DFT results

r²SCAN with HSE06 band edges run on chalcopyrite BeSnP2, substitutional aluminum on the beryllium site (Al_Be), in the growth regime where the defect forms most readily finished: formation energy with Fermi level in mid gap = 0.23 eV
r²SCAN+rVV10 with HSE06 band edges run on 2H-WSe2 [P63/mmc], nitrogen interstitial defect (N_i), in the growth regime where the defect forms most readily finished: formation energy with Fermi level at valence band top (charge +1) = 3.26 eV, formation energy with Fermi level at valence band top (charge 0) = 3.36 eV, formation energy with Fermi level at valence band top (charge -1) = 4.01 eV
r²SCAN+U run on Co2Mn3O8 (100) surface [Pmn21], O termination above O (out of MnO), Mn (out of MnO) and Co2MnO4, from the bulk band edges finished: ionization energy = 5.86 eV
HSE06 on a learned potential's paths run on Ga3AlP4 [I-42m], Al migration by the vacancy mechanism, charge: 3, path: the easiest finished: migration barrier by its own sites alone = 3.49 eV
r2SCAN meta-GGA run on Zr2CoH5 (211) surface [P4/ncc], H termination above H and H finished: work function = 3.68 eV
r2SCAN meta-GGA run on Ta2C (100) surface [Pnma], Ta termination above C finished: work function = 3.70 eV
r²SCAN+rVV10 run on Ba4Cr2US9 (10-11) surface [P321], BaS termination above Cr, from the bulk band edges finished: ionization energy = 4.47 eV
r2SCAN meta-GGA run on TlCuPO4 [C2/c], neutral vacant thallium site (Va_Tl), thallium-rich environment finished: formation energy = 3.08 eV
r²SCAN+rVV10 with HSE06 band edges run on Sb2S6O21 [P-1], hydrogen interstitial defect (H_i), in the growth regime where the defect forms most readily finished: formation energy with Fermi level at valence band top (charge +1) = -1.59 eV, formation energy with Fermi level at valence band top (charge 0) = 1.95 eV, formation energy with Fermi level at valence band top (charge -1) = 3.98 eV
r2SCAN meta-GGA run on alpha-Zn3V2O8, V/Zn site exchange, charge: 0 finished: energy to exchange two nearby atoms = 3.25 eV
r2SCAN meta-GGA run on Nd5Ga3 [I4/mcm], (101) surface, ending in Nd over Nd and Ga finished: work function = 2.72 eV
HSE06 hybrid DFT run on Cu2HgSiTeS3 [Cm], (110) surface, ending in half a plane of Hg over S, from the bulk band edges finished: electron affinity = 4.34 eV
r²SCAN with HSE06 band edges run on Mg2SiO4 [Cmc21], oxygen self-interstitial (O_i), in the growth regime where the defect forms most readily finished: formation energy with Fermi level in mid gap = 3.48 eV
r2SCAN meta-GGA run on Sr2Mn3Sb2O2 (118) surface [I4/mmm], half a plane of Mn termination above SrSb finished: moment within spheres of topmost atoms (Mn) = 3.87 μB
r²SCAN with HSE06 band edges run on 15R-SiC, antisite silicon on the carbon sublattice (Si_C), 3a site at x = 0, y = 0, z = 0.05, growth conditions giving the lowest defect formation energy finished: formation energy with Fermi level in mid gap = 3.76 eV
HSE06 hybrid DFT run on Y6TeO12 [R-3], substitutional magnesium on the yttrium site (Mg_Y) finished: transition level above valence band (+1/-1) = 1.26 eV, transition level below conduction band (+1/-1) = 3.49 eV